Computed values

r²SCAN+U predicts that Co2ZrGe4O12 [P4/nbm] has a shear modulus G of 63.2 GPa, a tensile modulus of 166 GPa, a Poisson coefficient of 0.31, a ρ_calc of 5.22 g/cm³, an incompressibility K of 149 GPa and a universal elastic anisotropy index of 0.03.

r²SCAN predicts that rhombohedral Ba2Mg15Sc2 [No. 166] has a shear modulus G of 21.4 GPa, a tensile modulus of 52.7 GPa, a Poisson coefficient of 0.23, a ρ_calc of 2.36 g/cm³, an incompressibility K of 32.7 GPa and a universal elastic anisotropy index of 0.07.

r²SCAN predicts that cubic BIr3Y [No. 221] has a shear modulus G of 115 GPa, a tensile modulus of 297 GPa, a Poisson coefficient of 0.29, a ρ_calc of 15.2 g/cm³, an incompressibility K of 236 GPa and a universal elastic anisotropy index of 0.31.

r²SCAN+U predicts that monoclinic NiSeO3·2H2O [No. 14] has a shear modulus G of 27.5 GPa, a tensile modulus of 70.7 GPa, a Poisson coefficient of 0.29, a ρ_calc of 3.53 g/cm³, an incompressibility K of 52.6 GPa and a universal elastic anisotropy index of 0.97. When it is measured, the density is 3.37 g/cm³ (ahlfeldite, measured specific gravity).